Crystal  System  Functional  Remark  Result
a Ge dangling bond (backed by two Si and one Ge) near the interface of SiO2 on relaxed Si0.5Ge0.5(001)  0.5 Å into the Si0.5Ge0.5 from interface 2  HISS  one site in one model; one charge is only metastable; the same calculation in HSE06 failed its lab check on Si and SiC  (+1/0) charge transition level above the VBM of Si0.5Ge0.5 -0.38 eV
dissociation of cyclo[CH2CH2CH2CH2CH2CH]* into cyclo[CH2CH2CH2CH2CHCH]* and H* on the Si-terminated (112) surface of tetragonal WSi2  -  optB88-vdW//rev-vdW-DF2  the same calculation in rev-vdW-DF2 missed its lab check  intrinsic activation energy of the surface step, from the adsorbed reactant 1.75 eV
baddeleyite-type HfO2  Ta incorporated on the Hf sublattice (TaHf), charge 0, spin 1/2, about C1 symmetry, nucleus: Ta with 7 O at 2.01 to 2.22 Å, part of the defect and with the most spin  DFT-HSE06  transition-metal guests' couplings missed their lab check; much of the isotropic part may be the PAW potential's error; the PAW potential made test molecules' isotropic parts too large; the orbital term is left out, and may be large; the isotropic part lacks core polarization; in a test radical the isotropic part was over 25% off the all-electron value  smallest-magnitude principal value of the ¹⁸¹Ta hyperfine coupling tensor -315 MHz; principal ¹⁸¹Ta HFCC (second largest in magnitude) -496 MHz; principal ¹⁸¹Ta hyperfine coupling constant (largest in magnitude) -595 MHz
amorphous InGaZnO4 of low density (5.53 g/cm³)  In atom (bonded to 5 O at 2.09 to 2.17 Å), defect-free, quenched sample 3  LAK on r2SCAN geometries  such values missed their lab check, which had only other elements; a learned potential made the glass  C_Q(¹¹⁵In) -164 MHz